According to DFT-PBEsol, a Ca dopant on a K site (site 1 of 2) in ordered Cs$_{1.5}$Rb$_{0.5}$KSb (P3m1) (substitution level 1/8) (remark: doubtful: the moment doesn't fit the electron count, so bands are partly filled on this k-mesh) has a total magnetization of the cell of 0.750 Bohr magnetons and a largest on-site spin moment of 0.097 Bohr magnetons.
According to B3LYP, a neutral Cl interstitial in Cl$_4$W (C2/m) (40 atoms per supercell) has a total magnetization of the cell of 1 Bohr magnetons and a largest on-site spin moment of 0.375 Bohr magnetons.
At the DFT-r2SCAN level, a vanadium dopant on a Cr site in CoCrO$_4$ (C2/c) (substitution level 1/6) (remark: doubtful: the cells may be in different spin or electronic states, so their differences needn't come from the stated change) shows a total magnetization of the cell of 11 Bohr magnetons and a largest on-site spin moment of 2.568 Bohr magnetons.
At the TM level, Mn substituting for Sn in stannite Cu2CdSnSe4 (I-42m) (1 in 4) shows a total magnetization of the cell of 3.026 Bohr magnetons and a largest on-site spin moment of 3.894 Bohr magnetons.
At the DFT (LDA) level, Ge substituting for P (site 1 of 2) in MgSb2P2O10 (P1) (1 in 6) shows a total magnetization of the cell of 1 Bohr magnetons and a largest on-site spin moment of 0.410 Bohr magnetons.
According to DFT-r2SCAN, an Y dopant on a Ca site in CaCrF$_5$ (C2/c) (substitution level 1/4) has a total magnetization of the cell of 13 Bohr magnetons and a largest on-site spin moment of 2.811 Bohr magnetons.
According to DFT-r2SCAN, Fe substituting for V in Cs2VF6 (Fm-3m) (1 in 4) has a total magnetization of the cell of 7 Bohr magnetons and a largest on-site spin moment of 4.152 Bohr magnetons.
At the PBEsol+SOC level, Mn substituting for Ag (site 1 of 3) in Ag6TaNbTe8 (P-4m2) (1 in 12) shows a total magnetization of the cell of 3.998 Bohr magnetons, a largest on-site spin moment of 3.678 Bohr magnetons and a max. abs. orbital moment on a single atom of 0.014 Bohr magnetons.
At the DFT-r2SCAN level, a H dopant on an O site (site 2 of 5) in O$_2$Si (Cmc2$_1$) (substitution level 1/16) shows a total magnetization of the cell of 1 Bohr magnetons and a largest on-site spin moment of 0.100 Bohr magnetons.
According to DFT-PBEsol, a Ni dopant on a Mn site in Mg$_3$MnO$_4$ (Cmmm) (substitution level 1/8) has a total magnetization of the cell of 3 Bohr magnetons and a largest on-site spin moment of 4.214 Bohr magnetons.
According to DFT-HSE06, a neutral Ni vacancy (next to 1 Ca and 11 Ni) in CaNi8 (I4/mmm) (27-atom cell) has a total magnetization of the cell of 16.88 Bohr magnetons and a largest on-site spin moment of 0.897 Bohr magnetons.
According to DFT-r2SCAN, a C dopant on a N site (site 2 of 3) in Al$_2$B$_4$N$_5$P (P1) (substitution level 1/15) has a total magnetization of the cell of 1 Bohr magnetons and a largest on-site spin moment of 0.134 Bohr magnetons.
According to DFT-r2SCAN, a neutral Cd-site vacancy (site 2 of 2) in ordered Mg$_{0.5}$Cd$_{0.25}$Zn$_{0.25}$O (Pm) (32 atoms per supercell) has a total magnetization of the cell of 2 Bohr magnetons and a largest on-site spin moment of 0.512 Bohr magnetons.
At the TASK level, an In dopant on a Hf site in a sheet of BrHHfS (substitution level 1/9) (remark: doubtful) shows a total magnetization of the cell of 0.500 Bohr magnetons and a largest on-site spin moment of 0.036 Bohr magnetons.
At the DFT-r2SCAN level, Se substituting for Br (site 2 of 2) in RbK2SbBr6 (R3) (1 in 18) shows a total magnetization of the cell of 1 Bohr magnetons and a largest on-site spin moment of 0.178 Bohr magnetons.
At the DFT-PBEsol level, a neutral Br-site vacancy (next to 3 Ge) in a sheet of Br$_6$Ge$_2$Pb (27 atoms per supercell) (remark: doubtful) shows a total magnetization of the cell of 0.500 Bohr magnetons and a largest on-site spin moment of 0.114 Bohr magnetons.
At the DFT (LDA) level, a Fe dopant on a vanadium site in MgO$_3$V (Cmcm) (substitution level 1/8) (remark: doubtful: the moment doesn't fit the electron count, so bands are partly filled on this k-mesh) shows a total magnetization of the cell of 10.72 Bohr magnetons and a largest on-site spin moment of 3.811 Bohr magnetons.
At the rVV10 level, a neutral S-site vacancy (site 3 of 4) in ordered WSSe$_{0.5}$Te$_{0.5}$ (P3m1) (36 atoms per supercell) (remark: doubtful) shows a total magnetization of the cell of 0.103 Bohr magnetons and a largest on-site spin moment of 0.022 Bohr magnetons.
At the DFT-PBEsol level, Cl substituting for S in MgCu2SiSSe3 (Cm) (1 in 4) shows a total magnetization of the cell of 0.999 Bohr magnetons and a largest on-site spin moment of 0.202 Bohr magnetons.
According to PBEsol+SOC, a Fe dopant on a Bi site (7-fold site) in triclinic BiNbO$_4$ (substitution level 1/4) has a total magnetization of the cell of 4.994 Bohr magnetons, a largest on-site spin moment of 3.907 Bohr magnetons and a max. abs. orbital moment on a single atom of 0.022 Bohr magnetons.
At the TASK level, a neutral O-site vacancy in MnO$_6$Pd$_2$ (P$\bar{3}$1m) (27 atoms per supercell) shows a total magnetization of the cell of 9 Bohr magnetons and a largest on-site spin moment of 3.253 Bohr magnetons.
According to DFT-PBEsol, a Zr dopant on a Ca site (site 2 of 3) in breyite (CaO$_3$Si) (P$\bar{1}$) (substitution level 1/6) (remark: doubtful: the moment doesn't fit the electron count, so bands are partly filled on this k-mesh) has a total magnetization of the cell of 1.888 Bohr magnetons and a largest on-site spin moment of 1.111 Bohr magnetons.
According to DFT (LDA), a Cu dopant on a Si site in CdI2-type S$_2$Si (substitution level 1/9) (remark: doubtful) has a total magnetization of the cell of 0.002 Bohr magnetons and a largest on-site spin moment of 0.000 Bohr magnetons.
At the r2SCAN+rVV10 level, a Pb dopant on an Ag site in ordered Ag$_2$S$_{0.5}$Se$_{0.5}$ (P4mm) (substitution level 1/16) (remark: doubtful: the moment doesn't fit the electron count, so bands are partly filled on this k-mesh) shows a total magnetization of the cell of 0.778 Bohr magnetons and a largest on-site spin moment of 0.143 Bohr magnetons.